First-principles data

We ran PET-OMat-S (machine-learned potential) on Ru3NiSi4 (space group #6) (-3.6% isotropic strain within the (100) plane) and found that its cell volume per atom is 13 Å³ per atom. When Ga3PBiSb (space group #44) is calculated with PBE+D3(BJ) (remark: doubtful), the N(E) within ~0.2 eV of EF is 0.047 states/eV per atom. We ran PBE+D3(BJ) on Mo4SSe5Te2 (space group #156) (+0.8% isotropic strain within the (0001) plane) and found that its calculated direct band gap is 0.948 eV. We ran GW (G0W0 from PBE) on ZrGeSi2O8 (space group C2/m) and found that its calculated direct band gap is 5.026 eV. When La2MnSnO6 (space group #225) (at 10 GPa) is calculated with GGA-PBE, the N(E) within ~0.2 eV of EF is 0.397 states/eV per atom, the degree of spin polarisation around EF is 14.51 % and the highest spin magnetic moment among all atomic sites is 4.023 μ_B. When ZrTi3Si2Ge2 (space group Pm) (at 16 GPa) is calculated with r²SCAN, the maximum first-shell bond length around silicon is 2.746 Å and the volume change is -8.898 %. When GeSSe (space group #156) is calculated with PBE+D3(BJ) (remark: doubtful), the lowest zone-center optical phonon frequency (negative if imaginary) is 148.0 cm⁻¹. When LuCuAsI (space group #156) is calculated with GGA-PBEsol, the density is 7.018 g/cm³, the mean NN distance is 2.483 Å, the a is 4.206 Å, the unit-cell edge length c is 6.801 Å and the mean distance between the As site and its first-shell neighbors is 2.286 Å.